Calculated properties

SrAu2SnSe4 (space group I222); r2SCAN and r2SCAN+rVV10 (remark: signs depend on the cell's orientation); linear EO (Pockels) coefficient r41 2.89 pm/V; linear EO (Pockels) coefficient r52 1.56 pm/V; linear EO (Pockels) coefficient r63 1.38 pm/V
BaAu2SiSe3S (space group P1); r2SCAN and r2SCAN+rVV10 (remark: signs depend on the cell's orientation); linear EO (Pockels) coefficient r23 0.24 pm/V; linear EO (Pockels) coefficient r43 -0.23 pm/V; linear EO (Pockels) coefficient r61 -0.21 pm/V; linear EO (Pockels) coefficient r11 -0.19 pm/V; linear EO (Pockels) coefficient r52 -0.11 pm/V; linear EO (Pockels) coefficient r41 0.10 pm/V
Cu2ZnSiS4 (space group Pc); DFT-r2SCAN (remark: signs depend on the cell's orientation); linear EO (Pockels) coefficient r11 1.38 pm/V; linear EO (Pockels) coefficient r23 1.21 pm/V; linear EO (Pockels) coefficient r42 1.02 pm/V; linear EO (Pockels) coefficient r13 -0.79 pm/V; linear EO (Pockels) coefficient r51 -0.77 pm/V; linear EO (Pockels) coefficient r21 -0.51 pm/V
LiInS2 (space group Pna21); DFT-r2SCAN (remark: signs depend on the cell's orientation); linear EO (Pockels) coefficient r33 -1.78 pm/V; linear EO (Pockels) coefficient r23 1.14 pm/V; linear EO (Pockels) coefficient r51 1.03 pm/V; linear EO (Pockels) coefficient r13 0.85 pm/V; linear EO (Pockels) coefficient r42 0.81 pm/V